Relaxed structures from a DFT study of gaseous Ru(vtms)(CO)3; name: tricarbonyl(vinyltrimethylsilane)ruthenium

They can include metastable forms and fragments. An ion may have rearranged or come apart. Learned potentials proposed many of the starting structures.

The neutral form of Ru(vtms)(CO)3 (8 C, 12 H, 3 O, 1 Ru and 1 Si atoms, singlet), relaxed in ωB97X-D3(BJ):
25
pbc="F F F"
Ru 0.468 -0.778 -1.436
C 1.69 -1.133 0.306
C 1.312 0.255 0.263
Si -0.338 0.663 0.954
C -1.004 2.312 0.382
C -0.454 0.606 2.824
C -1.42 -0.782 0.332
H 1.183 -1.813 1.001
H 2.735 -1.412 0.133
H 2.07 1.016 0.051
H -1.027 2.413 -0.711
H -2.025 2.472 0.766
H -0.374 3.124 0.783
H 0.11 1.439 3.274
H -1.5 0.685 3.164
H -0.036 -0.334 3.218
H -1.392 -1.606 1.059
H -2.456 -0.42 0.251
H -1.294 -1.304 -0.66
C -0.586 0.394 -2.573
O -1.185 1.085 -3.261
C 1.992 -0.433 -2.412
O 2.958 -0.21 -2.985
C 0.296 -2.592 -2.146
O 0.276 -3.649 -2.576

The cation of Ru(vtms)(CO)3 (8 C, 12 H, 3 O, 1 Ru and 1 Si atoms, charge +1, doublet), relaxed in ωB97X-D3(BJ):
25
pbc="F F F"
Ru 0.7 -1.215 -1.37
C 2.023 0.642 -0.636
C 0.71 1.035 -0.662
Si -0.517 0.792 0.767
C -1.523 2.337 0.963
C 0.429 0.357 2.31
C -1.612 -0.64 0.225
H 2.485 0.286 0.291
H 2.714 0.868 -1.458
H 0.399 1.635 -1.527
H -2.042 2.605 0.029
H -2.288 2.2 1.744
H -0.891 3.188 1.259
H 1.139 1.156 2.576
H -0.278 0.257 3.149
H 0.985 -0.59 2.246
H -2.196 -0.996 1.09
H -2.323 -0.35 -0.561
H -1.083 -1.564 -0.115
C -0.313 -0.378 -2.866
O -0.899 0.081 -3.713
C 1.768 -2.118 0.033
O 2.374 -2.663 0.814
C 0.248 -2.955 -2.08
O -0.01 -3.971 -2.505

The anion of Ru(vtms)(CO)3 (8 C, 12 H, 3 O, 1 Ru and 1 Si atoms, charge -1, doublet), relaxed in ωB97X-D3(BJ):
25
pbc="F F F"
Ru 1.404 -0.67 -1.372
C 1.419 -1.331 0.676
C 0.95 0.039 0.627
Si -0.825 0.473 0.784
C -1.179 2.189 0.096
C -1.363 0.519 2.604
C -1.95 -0.78 -0.056
H 0.697 -2.136 0.87
H 2.406 -1.542 1.106
H 1.649 0.818 0.96
H -1.015 2.225 -0.991
H -2.218 2.493 0.306
H -0.508 2.932 0.561
H -0.769 1.259 3.166
H -2.43 0.782 2.714
H -1.201 -0.465 3.075
H -1.746 -1.799 0.312
H -3.01 -0.549 0.151
H -1.792 -0.783 -1.145
C 0.637 0.563 -2.607
O 0.199 1.317 -3.374
C 3.182 -0.12 -1.548
O 4.283 0.21 -1.716
C 1.529 -2.32 -2.315
O 1.653 -3.322 -2.886

The neutral form of Ru(vtms)(CO)2 (7 C, 12 H, 2 O, 1 Ru and 1 Si atoms, singlet), relaxed in ωB97X-D3(BJ):
23
pbc="F F F"
Ru -0.882 -0.615 -1.576
C -2.143 -0.622 0.213
C -0.808 -0.991 0.527
Si 0.422 0.372 0.696
C 0.294 1.321 2.306
C 2.189 -0.182 0.472
C -0.136 1.64 -0.633
H -2.944 -1.368 0.257
H -2.487 0.407 0.393
H -0.581 -2.026 0.803
H 0.923 2.227 2.287
H -0.744 1.629 2.504
H 0.628 0.697 3.151
H 2.867 0.687 0.445
H 2.336 -0.765 -0.447
H 2.493 -0.808 1.327
H 0.738 2.271 -0.857
H -0.917 2.273 -0.186
H -0.514 1.397 -1.662
C -1.362 -2.333 -1.955
O -1.672 -3.424 -2.147
C 0.656 -0.799 -2.679
O 1.642 -0.986 -3.239

The cation of Ru(vtms)(CO)2 (7 C, 12 H, 2 O, 1 Ru and 1 Si atoms, charge +1, doublet), relaxed in ωB97X-D3(BJ):
23
pbc="F F F"
Ru -0.406 -0.694 -1.409
C -2.209 -0.62 0.105
C -1.044 -0.79 0.809
Si 0.309 0.511 0.899
C 0.444 1.482 2.464
C 1.852 -0.448 0.451
C -0.139 1.657 -0.553
H -2.944 -1.427 0.01
H -2.55 0.37 -0.226
H -0.867 -1.783 1.243
H 1.255 2.224 2.391
H -0.493 2.014 2.687
H 0.67 0.817 3.311
H 2.703 0.224 0.262
H 1.754 -1.091 -0.452
H 2.121 -1.132 1.272
H 0.719 2.324 -0.729
H -1.003 2.269 -0.251
H -0.412 1.338 -1.598
C -0.69 -2.528 -1.719
O -0.877 -3.636 -1.874
C 0.608 -0.568 -3.065
O 1.199 -0.512 -4.027

The anion of Ru(vtms)(CO)2 (7 C, 12 H, 2 O, 1 Ru and 1 Si atoms, charge -1, doublet), relaxed in ωB97X-D3(BJ):
23
pbc="F F F"
Ru -1.779 -1.121 0.232
C -2.018 0.852 -0.543
C -1.002 0.862 0.513
Si 0.748 0.592 0.09
C 0.856 -0.69 -1.295
C 1.766 0.02 1.57
C 1.652 2.126 -0.578
H -2.979 1.348 -0.338
H -1.706 1.002 -1.588
H -1.242 1.334 1.477
H 1.902 -1.002 -1.462
H 0.271 -1.602 -1.061
H 0.465 -0.28 -2.24
H 2.834 -0.065 1.307
H 1.678 0.748 2.395
H 1.415 -0.954 1.941
H 1.11 2.54 -1.446
H 1.702 2.915 0.191
H 2.683 1.894 -0.897
C -1.086 -2.313 1.52
O -0.682 -3.051 2.326
C -2.936 -2.233 -0.753
O -3.65 -2.923 -1.362
